Computed values

ordered Hf0.5Zr0.5O2 (010) in Pc (10.1 Å slab) was studied in DFT-PBEsol, where its mean nearest-neighbour distance equals 2.052 angstrom, its z_max − z_min of the slab's atomic positions equals 9.258 angstrom and its minimum nearest-neighbour distance equals 1.959 angstrom. A (10-10) thin film of TeZn (thickness ≈ 11 Å, S substituted for the outermost Te) was studied in DFT-PBEsol, where its mean nearest-neighbour distance equals 2.448 angstrom, its thickness excluding van der Waals radii equals 8.007 angstrom and its minimum distance d_min from a substitution site to any atom in the rest of the slab equals 2.219 angstrom.